Computed values

With DD-RSH-CAM, we obtain for Si_S in molybdenite (MoS₂) (P6₃/mmc) a distance from the Si atom to its nearest neighbour, Mo (charge 0) of 2.40 Å, a displacement of the Si atom from the lattice site (charge 0) of 0.03 Å, a distance from the Si atom to its nearest neighbour, Mo (charge -1) of 2.45 Å and a displacement of the Si atom from the lattice site (charge -1) of 0.09 Å. With HSE06, we obtain for Si_Se in 2H-MoSe₂ a distance from the Si atom to its nearest neighbour, Mo (charge 0) of 2.36 Å and a displacement of the Si atom from the lattice site (charge 0) of 0.39 Å.